Simulation summary

aluminum arsenide (AlAs), Sb_As defect, neutral point defects, number density 1·10²⁰ cm⁻³
functional: PBEsol (partly with r2SCAN force constants) + T-matrix and Boltzmann transport
remark: the same calculation in r2SCAN missed its lab check
reduction of the lattice thermal conductivity at 300 K: 40 %
added thermal resistivity at 300 K: 9.5 m K/kW

sinoite (disilicon dinitride oxide), v_N defect, charge 0, spin 1/2, about C1 symmetry, nucleus: Si with 1 O at 1.65 Å and 2 N at 1.77 Å, 2.77 Å from the atom with the most spin
functional: DD-PBE0 on HSE06 geometries
remark: a lower, rearranged state exists; the state is in doubt
net spin on the atom (in its Voronoi cell): 0.112 electrons

silicon (Si), B_Si-Al_Si, most stable configuration of each charge state
functional: HSE
remark: the pair may not be bound
change in formation energy at a hydrostatic volume change of -1.5% (charge -2, Fermi level at the valence band top): -123 meV
change in formation energy at a hydrostatic volume change of +1.5% (charge -2, Fermi level at the valence band top): 114 meV
change in formation energy at -2% biaxial strain in the (001) plane in the most favourable orientation (charge -2, Fermi level at the valence band top): -405 meV
change in formation energy at +2% biaxial strain in the (001) plane in the most favourable orientation (charge -2, Fermi level at the valence band top): -152 meV
change in formation energy at -1% strain under uniaxial stress along [110] in the most favourable orientation (charge -2, Fermi level at the valence band top): -199 meV
change in formation energy at +1% strain under uniaxial stress along [110] in the most favourable orientation (charge -2, Fermi level at the valence band top): -37 meV

the reaction chain-C6* → 2 CCC* on Al-terminated Al3Ta(110), chain-C6: a chain of bare carbon atoms
functional: RPBE//rev-vdW-DF2
remark: not checked against measurements
reaction energy (each species adsorbed separately): -2.26 eV